DFT results

GAM gives hexagonal KSrBi (P6₃/mmc) (remark: doubtful) a mean electronic relative permittivity of 27.00 and a long-wavelength refractive index (mean over directions) of 5.196.
PBEsol gives monoclinic Cu₂Al₂STe₃ (C2) (remark: doubtful) a mean electronic relative permittivity of 9.540 and a long-wavelength refractive index (mean over directions) of 3.089.